compound, space group, method, calculated band gap [eV]
GdZr6VO16, P1, r²SCAN, 2.36